film of MoO3 (100) on Si (110); r2SCAN+rVV10; W_sep: 1.81 J/m2; shortest distance across the interface: 1.64 Å; interface dipole potential: 1.54 eV
film of TiSe2 (0001) on Ta2C (0001); r2SCAN+rVV10; W_sep: 2.31 J/m2; shortest distance across the interface: 2.52 Å; contact potential difference: 0.491 eV
Fm-3m LaS(100) on Fm-3m TaC(100); r2SCAN+rVV10; W_sep: 1.27 J/m2; shortest distance across the interface: 2.67 Å; contact potential difference: -1.71 eV
film of ZnF2 (100) on CaMg2N2 (0001); r2SCAN+rVV10; W_sep: 1.02 J/m2; shortest distance across the interface: 1.96 Å; interface dipole potential: 2.51 eV
film of CaTiO3 (001) on La2Zr2O7 (110), lattice match 2; r2SCAN+rVV10; W_sep: 0.972 J/m2; shortest distance across the interface: 2.05 Å; interface dipole potential: 0.555 eV
Fm-3m RbF(100) on Pnma CaZrO3(001), fit 2; r2SCAN+rVV10; W_sep: 0.535 J/m2; shortest distance across the interface: 2.22 Å; interface dipole potential: -2.83 eV
Mo (110) in contact with TaC (001) (rock salt type); r2SCAN+rVV10; W_sep: 3.80 J/m2; W_adh (upper limit 2 × metal surface energy): 3.80 J/m2; contact angle (CA): 82.6 degrees; interfacial distance: 1.64 Å
film of hexagonal La (0001) on Hf2S (10-10), lattice match 2; r2SCAN+rVV10; W_sep: 2.18 J/m2; shortest distance across the interface: 2.81 Å; contact potential difference: -0.900 eV
film of In (101) on Ag2BaS2 (0001); r2SCAN+rVV10 (remark: this method failed a lab check: work of separation); W_sep: 0.943 J/m2
Fm-3m CdF2(110) on Pca21 Bi2MoO6(120); r2SCAN+rVV10; W_sep: 0.833 J/m2; shortest distance across the interface: 2.14 Å; interface dipole potential: -0.191 eV
film of TiSi (001) on MgTe (11-20); r2SCAN+rVV10 (remark: this method failed a lab check: work of separation); W_sep: 0.773 J/m2
P-3m1 CaI2(0001) on P63mc MgTe(10-10); r2SCAN+rVV10; W_sep: 0.174 J/m2; shortest distance across the interface: 3.48 Å; interface dipole potential: -0.828 eV